Formula, Case, Functional, Remark, Result
the reaction Ti(N(CH3)2)2Cl2* → Ti(CH3NCH2)(N(CH3)2)Cl2* + H* on Si-terminated C54-TiSi2(111) precovered with 17.6 Ti per nm², 1.36 nm² cell, harmonic transition-state theory on r2SCAN+rVV10//rev-vdW-DF2, "the same calculation in rev-vdW-DF2 missed its lab check on clean surfaces' barriers; the program warned about an electronic state; an adsorbed state may be short-lived; it may split as it lands; may be too fast, as any rise to the separated fragments isn't counted", log10 of the forward rate constant in s⁻¹ (200 °C) 9.4; log10 of the forward rate constant in s⁻¹ (300 °C) 10.1; log10 of the forward rate constant in s⁻¹ (400 °C) 10.5
CHCOH(ads) → CHCO(ads) + H(ads) on the Rh(100) surface, -, harmonic transition-state theory on r2SCAN+rVV10//rev-vdW-DF2, the same calculation in rev-vdW-DF2 missed its lab check on barriers, "log10 of the forward rate constant in s⁻¹ (200 °C) 3.5; log10 of the forward rate constant in s⁻¹ (300 °C) 5.3; log10 of the forward rate constant in s⁻¹ (400 °C) 6.5; log10 of the backward rate constant in s⁻¹ (300 °C, per site at unit coverages) 4.1; log10 of the reaction probability per collision from the gas (300 °C) 0.0"
reaction AlH3(N(CH3)3)* → AlH2(N(CH3)3)* + H* on Mo(110) precovered with 3.6 N(CH3)2 per nm², in-plane cell area 1.12 nm², harmonic transition-state theory on r2SCAN+rVV10//rev-vdW-DF2, "the same calculation in rev-vdW-DF2 missed its lab check on clean surfaces' barriers; the layer rearranges into a higher form than its reference, and a lower one may exist; it may split as it lands; may be too fast, as any rise to the separated fragments isn't counted", log10 of the forward rate constant in s⁻¹ (200 °C) 12.8; log10 of the forward rate constant in s⁻¹ (300 °C) 12.9; log10 of the forward rate constant in s⁻¹ (400 °C) 12.9
SiClI2(ads) → SiI2(ads) + Cl(ads) on tetragonal MoSi2(110) (Mo/Si termination), -, harmonic transition-state theory on optB88-vdW//rev-vdW-DF2, the same calculation in rev-vdW-DF2 missed its lab check on barriers, "log10 of the forward rate constant in s⁻¹ (200 °C) 7.2; log10 of the forward rate constant in s⁻¹ (300 °C) 8.1; log10 of the forward rate constant in s⁻¹ (400 °C) 8.7; log10 of the backward rate constant in s⁻¹ (300 °C, per site at unit coverages) 7.7"
reaction AlH3(N(CH3)3)* → AlH2(N(CH3)3)* + H* on Ru(0001) precovered with 1.3 hfac per nm², "1.59 nm² cell, hfac: hexafluoroacetylacetonate", harmonic transition-state theory on rev-vdW-DF2, "this method missed its lab check on clean surfaces' barriers; it may split as it lands; may be too fast, as any rise to the separated fragments isn't counted", log10 of the forward rate constant in s⁻¹ (200 °C) 12.9; log10 of the forward rate constant in s⁻¹ (300 °C) 13.0; log10 of the forward rate constant in s⁻¹ (400 °C) 13.1
reaction Ir(MeCp)(chd)* → Ir(chd)* + (MeCp)* on Ir(211) precovered with 1.6 (MeCp) per nm², "1.82 nm² cell, chd: 1,3-cyclohexadiene", harmonic transition-state theory on rev-vdW-DF2, "this method missed its lab check on clean surfaces' barriers; an adsorbate's ring lies on the surface, and has nearly left its metal; may be too fast, as any rise to the separated fragments isn't counted", log10 of the forward rate constant in s⁻¹ (200 °C) 8.0; log10 of the forward rate constant in s⁻¹ (300 °C) 9.0; log10 of the forward rate constant in s⁻¹ (400 °C) 9.7
reaction Ni(EtCp)* + H* → Ni* + EtCpH* on Al-terminated Ni2Al3(10-11), EtCpH: 1-ethylcyclopentadiene, harmonic transition-state theory on r2SCAN+rVV10//rev-vdW-DF2, "the same calculation in rev-vdW-DF2 missed its lab check on barriers; the surface itself rearranges; the saddle is only one stage's, and another may be higher; DFT didn't follow the whole path", "log10 of the forward rate constant in s⁻¹ (200 °C, per site at unit coverages) -20.8; log10 of the forward rate constant in s⁻¹ (300 °C, per site at unit coverages) -15.1; log10 of the forward rate constant in s⁻¹ (400 °C, per site at unit coverages) -11.1"
reaction Cu(Me-amd)* → Cu* + Me-amd* on Al-terminated θ-CuAl2(001) precovered with 6.2 C2H5 per nm², "1.46 nm² cell, Me-amd: N,N'-dimethylacetamidinate", harmonic transition-state theory on r2SCAN+rVV10//rev-vdW-DF2, "the same calculation in rev-vdW-DF2 missed its lab check on clean surfaces' barriers; the surface itself rearranges; the layer rearranges into a higher form than its reference, and a lower one may exist; the layer has a lower arrangement that the search missed; the barrier may be far too high, as the path may not begin at the reactant's lowest pose; the saddle has no imaginary mode on a rigid slab; may be too fast, as any rise to the separated fragments isn't counted", log10 of the forward rate constant in s⁻¹ (200 °C) 7.0; log10 of the forward rate constant in s⁻¹ (300 °C) 7.8; log10 of the forward rate constant in s⁻¹ (400 °C) 8.3
Ta(CH3O)4N* decomposition to Ta(CH3O)4* + N* on the N termination of ε-TaN(10-11), -, harmonic transition-state theory on RPBE//rev-vdW-DF2, "the saddle has no imaginary mode on a rigid slab; the barrier may be too low, as DFT didn't follow the whole path", "log10 of the forward rate constant in s⁻¹ (200 °C) 2.4; log10 of the forward rate constant in s⁻¹ (300 °C) 4.2; log10 of the forward rate constant in s⁻¹ (400 °C) 5.5; log10 of the backward rate constant in s⁻¹ (300 °C, per site at unit coverages) 4.0"
reaction Al(Cp)* → Al* + (Cp)* on Al-terminated NiAl(100), -, harmonic transition-state theory on optB88-vdW//rev-vdW-DF2, "the same calculation in rev-vdW-DF2 missed its lab check on barriers; an adsorbate's ring lies on the surface, and has nearly left its metal; the barrier may be far too high, as the path may not begin at the reactant's lowest pose", log10 of the forward rate constant in s⁻¹ (200 °C) 6.8; log10 of the forward rate constant in s⁻¹ (300 °C) 8.0; log10 of the forward rate constant in s⁻¹ (400 °C) 8.8
reaction RuCp2* → Ru(Cp)* + (Cp)* on Al-terminated RuAl(100) precovered with 6.2 CH3 per nm², in-plane cell area 1.61 nm², harmonic transition-state theory on optB88-vdW//rev-vdW-DF2, "the same calculation in rev-vdW-DF2 missed its lab check on clean surfaces' barriers; the saddle has no imaginary mode on a rigid slab; a lower path may have been missed; DFT didn't follow the whole path; may be too fast, as any rise to the separated fragments isn't counted", "log10 of the forward rate constant in s⁻¹ (200 °C) -10.1; log10 of the forward rate constant in s⁻¹ (300 °C) -6.1; log10 of the forward rate constant in s⁻¹ (400 °C) -3.4; log10 of the reaction probability per collision from the gas (300 °C, if the layer doesn't block it) -16.2"
surface reaction SiH2Cl2(ads) → SiHCl2(ads) + H(ads) on Ni/Si-terminated NiSi(111) initially covered with CO at 8.6 per nm², in-plane cell area 1.16 nm², harmonic transition-state theory on rev-vdW-DF2, "this method missed its lab check on clean surfaces' barriers; the surface itself rearranges; the barrier may be too high, as the path starts above the reactants' lowest state", log10 of the forward rate constant in s⁻¹ (200 °C) -2.5; log10 of the forward rate constant in s⁻¹ (300 °C) 0.0; log10 of the forward rate constant in s⁻¹ (400 °C) 1.7